Calculated properties

HSE06 gives Cs2Na2PBr (P4mm) a calculated widest gap near the Fermi level of 1.007 eV and a calculated gap between filled and empty levels of 1.007 eV.
PBE gives the (11-20) surface of CdMnSeTe (R3m) (8.7 Å film) (remark: not the ground state; doubtful: it includes the strain energy of another functional's geometry) a surface energy of 0.22 J/m².
PET-MAD-S 1.6 (machine-learned potential) gives Al2CS (R3m) a lowest optical phonon at the zone centre (negative if imaginary) of 73.66 cm⁻¹.
LDA gives pyrite-type palladium diselenide a lattice constant a of 6.103 Å.
PBEsol+U predicts that a N_O center (site 2 of 3) in TiSi3O8 (Immm) (site fraction 1/24) has a calculated widest gap near the Fermi level of 1.413 eV and a calculated gap between filled and empty levels of 0.739 eV.
GFN1-xTB (tight binding) predicts that ordered Sn0.25Si0.25Ge0.5 (P-4m2) has a volume of 25.2 Å³ per atom.
r2SCAN gives a film, in (0001) orientation, of WSi2 (tungsten disilicide) (thickness of about 9 Å, with substitution of the outermost Si by Cu) a work function of 4.92 eV.
rev-vdW-DF2 predicts that a Ta_Nb center in NbWTe4 (P-6m2) (x_Ta = 11.1%) (remark: doubtful: the cells may differ in a second way, such as a distortion that only some of them made, so their differences needn't come from the stated change) has a lattice constant a of 3.595 Å, a lattice constant c of 13.96 Å, a mean distance from the doped site to its 6 nearest neighbours of 2.776 Å and a change in volume per atom of 0.156 %.
PBEsol predicts that a Ge_In center in Na3AgIn2 (Fd-3m) (site fraction 1/8) has a lattice constant a of 13.48 Å, a mean distance from the doped site to its 12 nearest neighbours of 3.091 Å and a change in volume per atom of -1.301 %.
PBE+D3(BJ) predicts that a film, in (110) orientation, of InAs (indium arsenide) (roughly 9 angstroms thick) has a calculated smallest direct gap of 0.887 eV.
PET-OMat-S (machine-learned potential) gives the (100) FeCo4 surface (C2/m) (slab thickness = 3.6 Å) a surface energy of 2.50 J/m².
HSE06 gives the (11-20) surface of wurtzite AlN (P63mc) (11.0 Å film) a calculated band gap of 4.18 eV. Experiment gives bulk AlN (2H, P63mc) a band gap of 6.2 eV (direct).
RPBE gives a N_C center in Li2Fe2CS (P4mm) (site fraction 1/4) (remark: doubtful) a density of states within about 0.4 eV of the Fermi level of 0.422 states/eV per atom.
rSCAN predicts that AlInB4N6 (Cm) (remark: doubtful: it includes the strain energy of another functional's geometry) has an energy of mixing from AlB2N3 and InB2N3 in the Cm structure of 22.80 meV/atom.
PBEsol predicts that Cs2AgAlCl6 (Fm-3m) has a lattice constant a of 10.10 Å.
PBE gives a neutral V_Sb center (site 3 of 4) in ordered Ga0.25Al0.75Sb (P1) (32 atoms per supercell) a mean outward shift of the defect site's first shell of neighbours of -0.306 Å and a largest shift of a host atom of 0.794 Å.